Computed values

With RPBE//r2SCAN+rVV10, we obtain for imidazole adsorbed on bare Ru(0001) slab (1.01 nm² cell) (remark: not checked against measurements) a molecular adsorption energy (negative if bound) of -0.22 eV.
With ωB97M-V//r2SCAN+rVV10, we obtain for tricarbonyl(trimethylenemethane)ruthenium adsorbed on a full inhibitor layer of butanethiol (bound by BuSH → C4H9S* + H*; 0.7 per nm²) on dried amorphous SiO$_2$ surface exposing strained Si sites (free OH density 1.4 nm⁻²) (1.45 nm² cell) (remark: not checked against measurements; one patch of a glass that a learned potential made; the slab has a lower form) a molecular adsorption energy (negative if bound) of -0.79 eV.
Calculations on tricarbonyl(trimethylenemethane)ruthenium adsorbed on a full inhibitor layer of octylphosphonic acid (bound by OctPO3H2 → PC8H18O3* + ½ H2; 5.0 per nm²), less one molecule per cell, on clean (100) surface of TiN (1.78 nm² cell) with optB88-vdW//r2SCAN+rVV10 (remark: not checked against measurements; its electronic state is in doubt) yield a molecular adsorption energy (negative if bound) of -0.67 eV.
With rev-vdW-DF2//r2SCAN+rVV10, we obtain for MoF6 adsorbed on a full inhibitor layer of aniline (bound by aniline → C6H6N* + ½ H2; 2.7 per nm²), less one molecule per cell, on bare W(110) slab (1.48 nm² cell) (remark: not checked against measurements) a molecular adsorption energy (negative if bound) of -4.02 eV.
Calculations on HfCl4 adsorbed on a full inhibitor layer of pinacolborane (bound by HBpin → BC6H12O2* + ½ H2; 2.7 per nm²) on bare Cu(111) slab (1.48 nm² cell) with optB88-vdW//r2SCAN+rVV10 (remark: not checked against measurements) yield a molecular adsorption energy (negative if bound) of -0.46 eV.
With optB88-vdW//r2SCAN+rVV10, we obtain for tetrakis(dimethylamido)hafnium adsorbed on a full inhibitor layer of CF3C2H4SH (bound by CF3C2H4SH + OH* → C3H4SF3* + H2O; 3.3 per nm²) on amorphous HfO2 with 6.7 OH per nm² (1.19 nm² cell) (remark: not checked against measurements; one patch of a glass that a learned potential made) a molecular adsorption energy (negative if bound) of -1.07 eV.